Task: estimate the one-shot HSE06 on r2SCAN+rVV10 orbitals and geometries result for a free-standing (100) film of 6 cation layers cut from non-polar orthorhombic (Pbcn) HfO2 (indexed on a 4.9 × 5.7 × 5.2 Å cell, with 1 × (O replaced by 2 F) on each face per 30 Å² cell) (remark: not checked against measurements; the k-mesh can miss a band edge).
Answer: two-surface average ionization energy (IE) 9.46 eV, electron affinity averaged over both surfaces 2.96 eV and computed E_g (counting any surface states) 6.51 eV

Task: estimate the one-shot HSE06 on r2SCAN+rVV10 orbitals and geometries result for an unsupported (101) slab of rutile TiO2 (space group P42/mnm) containing 6 cation layers (under -2% biaxial strain, clean surfaces) (remark: not checked against measurements; the k-mesh can miss a band edge).
Answer: two-surface average ionization energy (IE) 7.77 eV

Task: estimate the one-shot HSE06 on r2SCAN+rVV10 orbitals and geometries result for a polar o-phase (Pca21) ZrO2 (011) film with 8 layers of metal ions and vacuum on both sides (c as the polar axis, uptake of 2 H2O per surface in a 38 Å² cell) (remark: not checked against measurements; it may have no barrier to the lower form; sensitive to the arrangement of H; only metastable; the k-mesh can miss a band edge).
Answer: ionisation energy of the positively polarised face 5.10 eV, ionization energy (IE) at the face with negative polarization charge 7.16 eV, electron affinity of the positive polar surface 0.67 eV, electron affinity (EA) on the face with negative polarisation charge 2.73 eV and computed E_g (counting any surface states) 4.43 eV

Q: What does r2SCAN+rVV10 give for a free-standing α-Al2O3(11-20) slab (corundum, R-3c) with 6 cation layers (1 O removed from each face of the 36 Å² slab cell with 2 F added for each one, indexed using cell edges of 4.8, 4.8 and 13.0 Å) (remark: not checked against measurements; the k-mesh can miss a band edge)?
A: The two-surface average ionization energy (IE) is 8.08 eV, the electron affinity averaged over both surfaces is 2.84 eV and the computed E_g (counting any surface states) is 5.24 eV.

Q: What does r2SCAN+rVV10 give for a slab model of the monoclinic Hf0.5Zr0.5O2 (011) surface (P21/c, free-standing, 8 cation layers) (interleaved Hf and Zr planes, each face modified by 1 replacement(s) of one O with 2 F per 38 Å² cell) (remark: not checked against measurements; the k-mesh can miss a band edge)?
A: The depth of the valence band maximum below the higher of the two surface vacuum levels is 8.24 eV, the ionisation energy on the lower-vacuum-level side is 8.20 eV, the electron affinity of the surface with the higher vacuum level is 3.89 eV, the electron affinity relative to the lower of the film's two vacuum levels is 3.86 eV and the computed E_g (counting any surface states) is 4.34 eV.

Q: What does r2SCAN+rVV10 give for a free-standing rock-salt (Fm-3m) MgO(110) slab with 10 cation layers (2×2 cell, with 1 × (O replaced by 2 Cl) on each face per 50 Å² cell) (remark: not checked against measurements; the k-mesh can miss a band edge)?
A: The two-surface average ionization energy (IE) is 6.71 eV, the electron affinity averaged over both surfaces is 3.17 eV and the computed E_g (counting any surface states) is 3.53 eV.

Q: What does HSE06 on r2SCAN+rVV10 geometries give for a free-standing (110) film of 5 cation layers cut from zinc blende (F-43m) GaN (indices defined for lattice constants 4.5, 4.5, 4.5 Å, nothing adsorbed) (remark: this method missed its lab check; the k-mesh can miss a band edge)?
A: The mean bulk-based ionization potential (IP) of the top and bottom surfaces is 6.66 eV.

Task: estimate the r2SCAN+rVV10 result for a free-standing (001) nanosheet of β-Ga2O3 (C2/m) containing 6 layers of cations (hkl for a 12.2 × 3.0 × 5.8 Å cell, ε_biax = +2%, bare) (remark: not checked against measurements; the k-mesh can miss a band edge).
Answer: two-surface average ionization energy (IE) 8.11 eV, electron affinity averaged over both surfaces 6.22 eV and computed E_g (counting any surface states) 1.89 eV

Task: estimate the one-shot HSE06 on r2SCAN+rVV10 orbitals and geometries result for a free-standing (01-11) film of 6 cation layers cut from hexagonal (P-3m1) La2O3 (indexed on a 3.9 × 3.9 × 6.1 Å cell, 2×1 cell, with 1 × (O replaced by 2 F) on each face per 55 Å² cell) (remark: this method missed its lab check; the k-mesh can miss a band edge).
Answer: mean bulk-based ionization potential (IP) of the top and bottom surfaces 6.66 eV

Q: What does r2SCAN+rVV10 give for a (0001)-cut slab of B4 (wurtzite, P63mc) ZnO with 4 cationic layers and vacuum on both sides (2×2 cell, with 1 × (O²⁻ added on the positive face and O²⁻ taken off on the negative face) per 36 Å² cell) (remark: the same calculation in HSE06 missed its lab check; the k-mesh can miss a band edge)?
A: The E_vac − E_VBM(bulk) at the positive polar surface is 6.74 eV and the ionization energy from the bulk VBM at the negative polar surface is 6.78 eV.